Computed values

Q: What does PET-OMat-S (machine-learned potential) give for Mg1 Nb2 Ni3 (P4/mmm)?
A: The formation energy is -0.14 eV per atom.

Q: What does r2SCAN give for Lu10CuAu (I4/mmm) (+1.2% uniaxial strain along [001]) (remark: without LO-TO splitting)?
A: The highest zone-center phonon is 119 cm⁻¹.

Task: estimate the PBEsol+DMFT result for Cu2 Mn1 Se3 Sn1 Te1 (Cm).
Answer: theoretical band gap 0.29 eV

Task: estimate the r2SCAN result for YTi2AlC (P4/mmm).
Answer: formation energy -0.50 eV per atom

Q: What does MACE-MPA-0 (machine-learned potential) give for Zn3IrSn8 (Pm-3m) (remark: without LO-TO splitting)?
A: The highest zone-center phonon is 129 cm⁻¹.

Task: estimate the HSE12s result for Y3PSe2 (C2/m).
Answer: volume 23.3 Å³ per atom

Q: What does r2SCAN give for rutile GeO2 (P42/mnm) (+1.6% uniaxial strain along [001])?
A: The mean transverse strain is -0.526 %.

Q: What does HSE06 give for chalcopyrite CuBSe2 (+1.5% uniaxial strain along [110])?
A: The theoretical smallest direct gap is 2.356 eV.